Mg2Cd3S3Te2 (Cm, no. 8) by r²SCAN+SOC → calculated widest gap near the Fermi level 0.374 eV, calculated gap between filled and empty levels 0.374 eV
RuSn2 intermetallic (I4/mcm, no. 140), Cd_Ru defect, 1 in 8 by HSE → density of states within about 0.4 eV of the Fermi level 0.355 states/eV per atom
Hf4C3S (R-3m, no. 166), neutral C_S defect, 32-atom cell, from the pure elements by SevenNet-0 (machine-learned potential) → formation energy 2.52 eV
palmierite-type Sr3V2O8, S_O defect (5-fold site), 1 in 32 by r²SCAN → substitution energy 3.14 eV
rubidium potassium rhodium chloride Rb2KRhCl6 (P-3m1, no. 164), (11-20) face, 10.5 Å film by rev-vdW-DF2 → calculated band gap 1.18 eV
wurtzite-derived Mg2PN3, Nb_Mg defect, 1 in 12 by HSE → substitution energy 3.52 eV
RbK5As2 (P3m1) by r²SCAN → electron effective mass 0.15 electron masses
SrNiCuSi (P-6m2), Au substituting for Cu, 1 in 8 by r²SCAN → substitution energy -0.21 eV
CoNi3Cu3 intermetallic (R3m, no. 160), (11-20) face, 3.7 Å film by EAM (force field) → surface energy 1.97 J/m²
Zr3Ti3GeSi2 (P-62m, no. 189), (10-10) face, 18.2 Å film by r²SCAN → mean distance to the nearest neighbour 2.665 Å, distance between the film's outermost nuclei 16.90 Å, shortest distance between two atoms 2.573 Å
Ti2Mn4Al3 intermetallic (P-3m1, no. 164), neutral Ti_Al defect (next to 8 Mn and 6 Ti), 36-atom cell by PBEsol+DMFT → largest lasting moment of a d shell in the paramagnet 1.029 μB, largest instantaneous moment of a d shell 2.147 μB
Ni4Cu5 intermetallic (I4/mmm, no. 139) by HSE (remark: doubtful: it includes the strain energy of another functional's geometry) → formation energy 0.06 eV per atom
MgNbZn2 intermetallic (P4/mmm, no. 123) by GGA-PBEsol → bulk modulus 99 GPa
Nb3MoCo3 intermetallic (P6mm, no. 183) by r²SCAN → calculated band gap 0.00 eV
La2Rh4AgSn3 intermetallic (C222, no. 21), Sb_Sn defect (8-fold site), 1 in 9 by HSE → density of states within about 0.4 eV of the Fermi level 0.446 states/eV per atom
Ca6SnSiO2 (Fm-3m, no. 225) by LDA (remark: doubtful: it includes the strain energy of another functional's geometry) → energy of mixing from Ca3SiO and Ca3SnO in the Imma structure 5.346 meV/atom